Within DFT (PBEsol), the Ag3Al4 (0001) surface (space group R-3m, no. 166) (15.2 Å thick) is found to have a surface energy of 1.06 J/m². Sn substituting for Cr in CuInCr4S8 (space group F-43m) (1 in 8) was studied in hybrid DFT (HSE06), where its density of states within about 0.4 eV of the Fermi level equals 0.053 states/eV per atom, its spin polarisation near the Fermi level equals -15.56 %, its net spin moment of the cell equals 20 μB and its largest spin moment on one atom equals 2.992 μB. Within EAM (force field), the MoNi2 (10-10) surface (space group P6/mmm, no. 191) (10.5 Å thick) is found to have a surface energy of 1.81 J/m². Within hybrid DFT (HSE06), a neutral K vacancy (V_K) in K2B2Se7 (space group P-1, no. 2) (44-atom supercell, elemental reference states) (remark: doubtful: it includes the strain energy of another functional's geometry) is found to have a formation energy of 3.69 eV. Within r2SCAN+D3(BJ), ordered WS1.5Se0.5 (space group P2_1/m, no. 11) is found to have a formation energy of -0.89 eV per atom. the Ag2MnCr2S6 (010) surface (space group C2/m, no. 12) (15.4 Å thick) was studied in DFT (r2SCAN), where its ionization potential equals 5.46 eV. Within DFT (PBEsol), the Ca2Ni2Ga3 (001) surface (space group C2/m, no. 12) (12.3 Å thick) is found to have a density of states within about 0.2 eV of the Fermi level of 0.486 states/eV per atom. Within DFT (PBEsol), the SrAs2O6 (10-11) surface (space group P6_3/mcm, no. 193) (7.9 Å thick) is found to have an electron affinity of 4.01 eV. Within PET-OMAD-S (machine-learned potential), CaAl3Ge (space group P1, no. 1) is found to have a shear modulus (Hill average) of 12.30 GPa, a Young's modulus (Hill average) of 34.44 GPa and a Poisson's ratio (Hill average) of 0.401. the Y3Pt2AgIn3 (10-10) surface (space group P-62m, no. 189) (13.3 Å thick) was studied in DFT (LDA) (remark: doubtful: it includes the strain energy of another functional's geometry), where its surface energy equals 1.64 J/m². The (11-20) surface of Sr2PtAl (space group R3m) (10.8 Å film) was studied in hybrid DFT (HSE06), where its work function equals 2.89 eV. Within hybrid DFT (HSE06), the ScIrGa (001) surface (space group Pnma, no. 62) (11.2 Å thick) is found to have a density of states within about 0.2 eV of the Fermi level of 0.399 states/eV per atom.